At the DFT (r2SCAN) level, Pd7Au5 (C2/m) shows a closest atom–atom distance of 2.793 Å. According to hybrid DFT (HSE06), Ca2ScBiO6 (P21/c) has a closest atom–atom distance of 2.081 Å. According to DFT (r2SCAN), Ta3W2Mo (P2/m) has a closest atom–atom distance of 2.682 Å. According to DFT (r2SCAN), Pt2Pd2Sn (C2/m) has a closest atom–atom distance of 2.760 Å. At the DFT-PBEsol level, Ti2VPd8 (C2/m) shows a closest atom–atom distance of 2.606 Å. At the DFT-PBEsol level, InGaSSe (P2/m) shows a closest atom–atom distance of 2.385 Å. According to hybrid DFT (HSE06), SrIn2I4 (C2/m) has a closest atom–atom distance of 3.244 Å. At the DFT (r2SCAN) level, Sr5Ga2 (C2/c) shows a closest atom–atom distance of 3.246 Å. At the DFT-PBEsol level, In2V2O7 (C2/m) shows a closest atom–atom distance of 1.751 Å. At the DFT (r2SCAN) level, Nb2NiGe2 (C2/m) shows a closest atom–atom distance of 2.267 Å. According to hybrid DFT (HSE06), dinickel diphosphate (Ni2P2O7) (C2/m) (remark: not the ground state) has a closest atom–atom distance of 1.521 Å. According to hybrid DFT (HSE06), dipotassium pentaselenide (K2Se5) (C2/m) has a closest atom–atom distance of 2.354 Å. At the DFT (r2SCAN) level, Sc4Te4Se (C2/m) shows a closest atom–atom distance of 2.758 Å. According to DFT (r2SCAN), the (0001) facet of Mg6In8Ga (R-3) (12.2 Å film) (remark: doubtful) has a closest atom–atom distance of 2.948 Å. According to DFT (r2SCAN), InAlBSb3 (Cm) has a closest atom–atom distance of 2.292 Å. At the DFT-PBEsol level, PtSeTe (P2_1/m) shows a closest atom–atom distance of 2.545 Å. According to DFT (r2SCAN), Ru5Rh (C2/m) has a closest atom–atom distance of 2.592 Å. According to DFT (r2SCAN), W3Mo4 (C2/m) has a closest atom–atom distance of 2.734 Å. At the DFT-PBEsol level, Li2PbGeS3Se (Cm) shows a closest atom–atom distance of 2.223 Å. According to hybrid DFT (HSE06), CuGaOS (P2_1/c) has a closest atom–atom distance of 1.853 Å. At the DFT (r2SCAN) level, lanthanum aluminium oxide (LaAlO3) (C2/c) shows a closest atom–atom distance of 1.738 Å. At the DFT (r2SCAN) level, W3Mo2Ge2Si8 (C2/m) shows a closest atom–atom distance of 2.575 Å. At the DFT (r2SCAN) level, FrAsSe3 (P21) shows a closest atom–atom distance of 2.274 Å. According to DFT (r2SCAN), Sc5NO5 (C2/m) has a closest atom–atom distance of 2.099 Å.